First-principles data

Q: What does HSE06 give for the hafnium-sodium pair (Hf_Si–Na_i) in low quartz (SiO2) (N↑ − N↓ equivalent to 1 μB at q = 0 and 0 μB at q = -1) (remark: one charge is never the lowest (negative U); a lower electronic state was found; one vibration describes it poorly; such values missed their lab check)?
A: The Huang–Rhys factor for lattice relaxation after the charge-state change -1 → 0, evaluated in charge state 0 is 75, the effective harmonic phonon energy of the q = 0 potential energy curve in the 0/-1 configuration coordinate diagram is 36 meV, the Huang–Rhys factor for lattice relaxation after the charge-state change 0 → -1, evaluated in charge state -1 is 81, the effective harmonic phonon energy of the q = -1 potential energy curve in the 0/-1 configuration coordinate diagram is 32 meV and the PL FWHM (0 K, hole capture, initial charge -1) is 0.52 eV.

Task: estimate the PBEsol ΔSCF on r2SCAN+rVV10 geometries result for a C atom (in a molecule with no bond to the surface; bonded to 3 H and S) of intact adsorbed MeSO3H on amorphous HfO2 with a surface OH density of 6.7 nm⁻² (coverage 0.84 × 10¹⁴ cm⁻²) (remark: not checked against measurements; one small patch, and a learned potential made the glass; at best metastable, as a reacted form is lower).
Answer: ΔBE(C 1s) vs. C bonded to 3 H and S in CH3SO3H(g) -1.89 eV